Calculated properties

2H-aluminum nitride, Ag replacing Al (AgAl), defect charge +1, spin moment 3 μ_B, concentration 1·10²⁰ cm⁻³, neglecting scattering by free electrons and holes by r²SCAN + T-matrix and Boltzmann transport (remark: this method missed its lab check on dopants that give free carriers; the defect's scattering is probably a little low; leaves out scattering by the defect's spin or reorientation) -> average inverse relaxation time for phonon-defect scattering at 2 THz (force-constant change ΔK only) 0.58 ns⁻¹, average inverse relaxation time for phonon-defect scattering at 3 THz (force-constant change ΔK only) 3.5 ns⁻¹, average inverse relaxation time for phonon-defect scattering at 4 THz (force-constant change ΔK only) 16 ns⁻¹, average inverse relaxation time for phonon-defect scattering at 6 THz (force-constant change ΔK only) 200 ns⁻¹, average inverse relaxation time for phonon-defect scattering at 8 THz (force-constant change ΔK only) 110 ns⁻¹, average inverse relaxation time for phonon-defect scattering at 12 THz (force-constant change ΔK only) 110 ns⁻¹
gas-phase reaction WOClI3 + HI → WOI4 + HCl by ωB97X-D3(BJ) -> activation entropy at 298 K and 1 bar relative to the separated reactants on the singlet surface -162.2 J/(mol K), zero-point energy correction to the activation enthalpy from separated reactants (singlet pathway) -0.6 kJ mol⁻¹
parallel bilayer of CdI2-type ZnBr2 on GaSe with its upper layer shifted 1/6 of the cell's long diagonal from AbbA AbC stacking, letters read from the bottom, capitals for anions, all layers strained to one lattice, AbbA BcA stacking at 1/3 by r²SCAN+rVV10 (remark: not checked against measurements) -> relative energy (AbbA BcA stacking taken as zero) 36.07 meV per unit cell, interlayer separation measured between the facing planes of atoms 3.647 Å, potential step ΔV (upper minus lower vacuum) 45.6 mV
Ge(111), with one H on each top Ge atom, etch step (*Ge)2GeI2 → the surface without it + GeI2(g) (GeI2 leaving; once the site has reacted with 1 HI), 1.25 nm² cell by RPBE//r²SCAN+rVV10 (remark: r2SCAN+rVV10 missed its lab check on barriers; the saddle may be that of another motion) -> forward activation energy 0.69 eV, overall barrier including desorption (largest rise from any state to a later one) 0.70 eV
wurtzite gallium nitride, W at an interstitial site (W_i), charge +2, spin 1, about Cs symmetry, nucleus: Ga with 4 N at 1.93 to 2.00 Å, 4.54 Å from the atom with the most spin by PBEsol on HSE06 geometries -> e²qQ/h for ⁶⁹Ga 17.1 MHz, atomic spin population (Voronoi partitioning) 0.016 electrons
vanadium carbide (VC) (No. 225) by DFT-r2SCAN -> Bader charge of V on the site beside 6 C 1.60 e, Bader charge of C on the site beside 6 V -1.60 e
NH2 adsorbed on the hydroxylated (0001) surface of α-Al2O3 carrying 5.1 terminal and 5.1 bridging OH per nm², coverage 0.73 per nm², reacted: NH3 (with H from the surface, unbound) by rev-vdW-DF2//r²SCAN+rVV10 (remark: not checked against measurements; other products may be lower) -> reactive adsorption energy from the gas (negative if exothermic) -1.55 eV
α-cristobalite SiO2(101) surface with 4.9 single silanol groups per nm², band of the bend of CH bonded to two C and Hf (mixed with the C-C stretch of CH bonded to two C and Hf; the 2nd highest in wavenumber of 5 such; 2 modes per cell) at the reacting site after the step O-Hf(C5H5)(NMe2)(OH)* + H2O → O-Hf(C5H5)(OH)2* + HNMe2 (earlier: HfCp(NMe2)3 binds at O-H and loses NMe2 as HNMe2, then H2O replaces the grafted group's NMe2 with OH, releasing HNMe2), 1.6 nm² supercell by rev-vdW-DF2 (remark: not checked against measurements; the product may have lower forms) -> IR intensity per cell from the dynamic dipole normal to the surface 4.6 km/mol
amorphous oxide with a metal composition of In:Ga:Zn = 5:1:6, O atom (bonded to 3 In and 1 Zn at 2.06 to 2.36 Å), sample 6, generated by quenching, no defect introduced by r²SCAN with semicore states (remark: such values missed their lab check; a learned potential made the glass) -> C_Q (e²qQ/h) of ¹⁷O 3.82 MHz
In-Ga-O in the amorphous phase (In:Ga at. ratio 1:1), In atom (neighbours O at 2.11, 2.14, 2.29, 2.31 and 2.35 Å; H at 1.80 Å; nearest metal Ga at 3.19 Å; 1.8 Å from the defect) at two interstitial H from a split H2 (charge 0; as one H on metal and a hydroxyl; the metals nearest to either H are In at 1.8 Å, Ga at 2.3 Å, In at 2.7 Å, In at 2.7 Å and In at 2.8 Å) by r²SCAN ΔSCF (remark: not checked against measurements; a learned potential made the glass) -> XPS chemical shift ΔE_b of the In 3d level relative to its mean in the defect-free film -0.34 eV
vacuum-separated HfO2 (001) slab containing 6 cation planes and constructed from the non-centrosymmetric orthorhombic structure (space group Pca2_1), c-polar, 1×2 cell, 2 OH⁻ on the +P face and 2 H⁺ on the −P face, 1 Al-for-Hf and 1 F-for-O per 52 Å² cell, dopants in the surface cation layer at the +P end by one-shot HSE06 on r²SCAN+rVV10 orbitals and geometries (remark: the same calculation in r2SCAN+rVV10 missed its lab check; includes a rearrangement of a face with the dopants in the middle) -> E_seg (referenced to the film center, negative if favorable) -0.803 eV per Al
the aqueous cleavage of the Si-O bond of SiF3-OSi(OH)3 (a cluster model of SiO2) by OH⁻, 2 further explicit waters, etchant at 1 mol/L, associative path by r²SCAN-D4/SMD//B3LYP-D4 (remark: this method missed its lab check; the change with temperature is unreliable) -> log₁₀(k_TST/s⁻¹) per bond (80 °C, [etchant] = 1 M) 3.0
amorphous oxide with a metal composition of In:Ga:Zn = 5:1:3, O atom (bonded to 3 In and 1 Zn; 3.13 Å from the defect) at an O vacancy with one H 2.5 Å away (charge -1; as H on metal; the missing O was bonded to 2 In, 1 Ga and 1 Zn; the metals nearest to the vacant site are In at 1.8 Å, In at 1.9 Å, In at 2.7 Å, In at 3.3 Å and Ga at 3.6 Å) by LAK on r²SCAN geometries (remark: such values missed their lab check; a learned potential made the glass; it may ionize in a larger cell; metals trap two of the electrons, and in HSE06 such forms are almost never as stable as charge +1) -> C_Q (e²qQ/h) of ¹⁷O 2.14 MHz
Mo3Si (Pm-3n), B trapped at a vacancy of Si, B next to 12 Mo, including the vacancy's formation, B taken from B2H6 with release of H2, removed Si referred to the pure element by DFT-r2SCAN (remark: not checked against measurements) -> solution energy E_sol excluding zero-point energy 2.03 eV, zero-point-corrected energy of solution ΔE_sol 1.63 eV
GaAl3P4 (P-43m), interstitial O, an ordered alloy by DD-RSH-CAM -> O–P nearest-neighbour bond length for charge 0 1.57 Å, O–Al nearest-neighbour bond length for charge -2 1.82 Å
zinc blende ZnS, Cl replacing S (ClS) by DD-RSH-CAM (remark: a further charge may be stable; this method missed its lab check) -> upper limit of the stable charge-state range 1 e, minimum stable charge state -1 e
shorted capacitor of polar (Pca21) Hf0.5Zr0.5O2 (001) on Ti-ended TiN(111) and under Ta-ended TaN(111), 8 cation planes thick, ordered alloy, rock-salt TiN and rock-salt TaN strained to fit the film, abrupt single-domain model, polarization counted from cubic fluorite, at the bottom electrode by PBEsol with a finer k-mesh on r²SCAN+rVV10 geometries (remark: the same calculation in r2SCAN+rVV10 missed its lab check; an electrode reconstructed; includes any change in the interface's bonding) -> n-type SBH difference between polarization states (away from minus toward the electrode) 0.56 eV
H/Si(111) (initially one H atop each surface Si) with 1.7 × 10¹⁴ cm⁻² of added HF, recoil ejection of Si(SiH)F2 from the surface, T = 0 K, supercell area 1.15 nm², one trajectory following a 24.88 eV outward normal recoil of the whole Si(SiH)F2 species, with its Si atom 2.98 Å deeper than the topmost atom and 3 Si–Si bonds to the surface by r²SCAN molecular dynamics -> instantaneous restoring force experienced by the Si(SiH)F2 moiety at time 7.59 fs 3.20 eV/Å, instantaneous restoring force experienced by the Si(SiH)F2 moiety at time 15.17 fs 4.82 eV/Å, instantaneous restoring force experienced by the Si(SiH)F2 moiety at time 22.83 fs 4.90 eV/Å, instantaneous restoring force experienced by the Si(SiH)F2 moiety at time 30.54 fs 3.85 eV/Å, instantaneous restoring force experienced by the Si(SiH)F2 moiety at time 39.55 fs 2.11 eV/Å, instantaneous restoring force experienced by the Si(SiH)F2 moiety at time 48.66 fs 1.52 eV/Å
H-passivated InN(0001), except at the reaction site, reaction AlCH3(g) + NH2* → NH(AlH(CH3))* (insertion in a surface bond) at a surface In atom, H coverage of 3/4 monolayer, adjacent In-H group, surface supercell of 1.30 nm² by transition-state theory on RPBE//r²SCAN+rVV10 (remark: not checked against measurements; its electronic state is in doubt; the path was followed in a higher electronic state; the surface has already gained unpaired spins; the surface rearranged as it relaxed) -> log k (base 10, s⁻¹) referenced to the adsorbed state, T = 400 °C 4.1, log k (base 10, s⁻¹) referenced to the adsorbed state, T = 550 °C 5.8, log k (base 10, s⁻¹) referenced to the adsorbed state, T = 700 °C 7.0
Cd1 Mg3 Te4 (No. 215), In replacing Cd (InCd), ordered alloy, under the most favorable growth conditions for the defect, Δμ_In = 0 eV and Δμ_Cd = -0.16 eV relative to the elemental phases by r²SCAN+rVV10 with HSE06 band edges (remark: not checked against measurements) -> energy of formation for net charge +1 with the electron chemical potential at the VBM -1.21 eV, energy of formation for net charge -1 with the electron chemical potential at the VBM 3.25 eV
otherwise H-covered diamond(001)-2×1, reaction F* + H* → HF(g) (recombinative desorption) at the two atoms of one dimer (C-F and C-H), surface cell area 1.01 nm² by ωB97M-V//r²SCAN+rVV10 (remark: not checked against measurements) -> energy change of reaction, final state = separated products 3.23 eV, ΔE_rxn (adsorbed products, before desorption) 2.85 eV, desorption energy of the gas-phase product 0.38 eV
dissociation of SiClI3* into SiI3* and Cl* on Si-terminated hexagonal MoSi2(10-11) by optB88-vdW//rev-vdW-DF2 (remark: not checked against measurements; the surface itself rearranges; an adsorbate has partly split) -> reaction energy at infinite separation of the adsorbed species -1.27 eV
bare Ta(110), Si atom (in SiH2; bonded to 2 H, and to 3 Ta of the surface) of the adsorbed product of the step SiH2Cl* → SiH2* + Cl* (earlier: SiH2Cl2 dissociates at its bond to Cl), coverage 0.81 per nm² by r²SCAN on r²SCAN+rVV10 geometries (remark: the product may have lower forms) -> ground-state QTAIM charge of Si 0.52 e, Bader charge on Si in the core-hole state, including the charge of the hole -0.21 e, change in adsorbate Bader electron population from the ground state to the core-hole state (overestimates electron transfer) 1.12
MoN (Pnma), Na migration by the interstitial mechanism, axes b < c < a by DFT-r2SCAN -> Bader charge on Na at the saddle point 0.75 e, m_Na at the TS 0 μ_B, relaxation volume at the saddle point 19.1 Å³, d_min(Na-N) at the TS 1.95 Å, d_min(Na-Mo) at the TS 2.14 Å
monoclinic HfO2 (P21/c), W on Hf's site next to Y on Hf's site, charge 0, spin 1/2, about C1 symmetry by PBEsol on HSE06 geometries -> total spin population on the Hf atoms 0.06 electrons, total spin population on the O atoms 0.26 electrons, total spin population on the W atoms 0.68 electrons, total spin population on the Y atoms 0.00 electrons
Zr2Al2O7 glass, one Ne atom, at one cell's bottleneck, in a ring of 4 Al, 2 Zr and 6 O atoms, centred 1.69 Å from the nearest atom of the undisturbed glass, closest contact Ne to O 2.23 Å, at the transition state by r²SCAN+rVV10 (remark: a learned potential made the glass; bonds of the glass change) -> net Bader charge of the neon atom -0.07 e, largest single-atom displacement of the glass network 1.16 Å, glass strain energy 1.39 eV, strain energy not recovered on removing the gas 0.21 eV
a shorted capacitor of polar (Pca21) Hf0.5Zr0.5O2 (001) between Ta-ended TaN(111) electrodes, 8 cation planes thick, ordered alloy, rock-salt TaN strained to fit the film, abrupt single-domain model, polarization counted from cubic fluorite, with 1/2 F added for each outermost cation at its top interface, polarized away from the top interface, at the interface that the polarization points away from by r²SCAN+rVV10 (remark: not checked against measurements; an electrode reconstructed; the film reconstructed here) -> areal number density of film O to electrode Ta contacts 20.2 per nm², min. contact length (film O to electrode Ta) 1.94 Å, average O–Ta contact length (O in the film, Ta in the electrode) 2.21 Å, areal number density of film F to electrode Ta contacts 5.0 per nm², min. contact length (film F to electrode Ta) 2.09 Å, average F–Ta contact length (F in the film, Ta in the electrode) 2.16 Å
clean rutile SnO2(110), ordered monolayer of the carboxylic acid C3H6O2 (R-COOH → RCOO* + H*, R = ethyl, H* on a surface anion) by optB88-vdW on rev-vdW-DF2 geometries (remark: not checked against measurements; sensitive to the slab's thickness; a small difference, which magnifies errors; at one density or more, not every molecule is bonded to the surface; at one density or more, protons moved, so the layer isn't quite the equation's product) -> reaction energy ΔE_r per molecule inserted into the monolayer (from 3.11 to 4.66 molecules/nm², negative if downhill) -1.0 eV
Mg(C10H12N2O8)(H2O)²⁻ ion in water solution, pentagonal bipyramidal, singlet, ligand bound by 2 amine N and 4 carboxyl O; ligand, in any protonation state: ethylenediaminetetraacetate by B3LYP-D4/C-PCM with 12 explicit outer waters -> average Mg–O(carboxyl) bond length 2.087 Å, average Mg–N(amine) bond length 2.503 Å, mean magnesium–oxygen distance for inner-sphere water ligands 2.158 Å, number of solute–H···OH₂ hydrogen bonds to the outer waters 2, number of H-bonds accepted by the solute from the outer waters 10
gaseous SbH2Et, name: ethyldihydridoantimony by G0W0@ωB97X-D3(BJ)//ωB97X-D3(BJ) -> binding energy of occupied level 1 counted down from the HOMO, degenerate levels counted once 9.1 eV
aqueous cleavage of the Si-H bond of SiH2(NH2)-H (a cluster model of hydrogen-rich nitride or polysilazane) by F⁻, 3 additional explicit water molecules, 1 M etchant, associative mechanism by ωB97M-V/SMD//B3LYP-D4 (remark: this method missed its lab check) -> Gibbs free energy of activation ΔG‡ at 25 °C for the greatest climb from the reactants or any previously reached minimum 64.5 kJ mol⁻¹, log₁₀(k_TST/s⁻¹) per bond (25 °C, [etchant] = 1 M) 1.5, log_10 of the per-bond second-order Eyring rate constant (M⁻¹ s⁻¹) at 25 °C in the dilute limit 1.5
gaseous Mg(OH)(OiPr), name: hydroxo(isopropoxo)magnesium by G0W0@ωB97X-D3(BJ)//ωB97X-D3(BJ) (remark: not checked against measurements) -> binding energy of occupied level 2 counted down from the HOMO, degenerate levels counted once 11.0 eV, binding energy of occupied level 3 counted down from the HOMO, degenerate levels counted once 12.6 eV, binding energy of occupied level 4 counted down from the HOMO, degenerate levels counted once 13.3 eV, binding energy of occupied level 5 counted down from the HOMO, degenerate levels counted once 13.6 eV, binding energy of occupied level 6 counted down from the HOMO, degenerate levels counted once 14.5 eV, binding energy of occupied level 7 counted down from the HOMO, degenerate levels counted once 15.1 eV